{"compound": "ClGePSn", "space_group": "R3m, no. 160", "method": "PBEsol", "energy of formation [eV/atom]": -0.28}
{"compound": "Fe3Ga2La2Sm3", "space_group": "I2_13, no. 199", "method": "PBE", "energy of formation [eV/atom]": -0.14}